[r2SCAN] cubic Lu3GaN (No. 221): atomic volume = 19 Å^3/atom
[r2SCAN+U] rhombohedral V3TcO6 (No. 146): atomic volume = 10 Å^3/atom
[r2SCAN] tetragonal LiSr2Nd6Al3O16 (No. 123): atomic volume = 12 Å^3/atom
[r2SCAN+rVV10] tetragonal BaLaHOF2 (No. 99): atomic volume = 18 Å^3/atom
[r2SCAN] Zr4Tl2C3 (P-3m1): atomic volume = 17 Å^3/atom
[r2SCAN+U] monoclinic Sc7W3O20 (No. 3), treated as non-magnetic: atomic volume = 12 Å^3/atom
[r2SCAN] monoclinic Co32IrB31 (No. 8): atomic volume = 8 Å^3/atom
[r2SCAN] tetragonal In2AsSe (No. 123): atomic volume = 24 Å^3/atom